| Formula | Case | Functional | Remark | Only stable charge state within the gap of amorphous InGaZnO₄ [e] |
|---|---|---|---|---|
| Ga-site Si with added H close to the a-Al₂O₃/a-InGaZnO₄ interface | 2.1 Å into the amorphous InGaZnO4 from interface 1 | DFT-HSE06 | one site in one model; shallow levels aren't counted | 2 |
| O vacancy in the vicinity of the a-InGaZnO₄/a-SiO₂ interface | 1.6 Å into the amorphous SiO2 from interface 1 | DFT-r2SCAN | one site in one model; shallow levels aren't counted | 2 |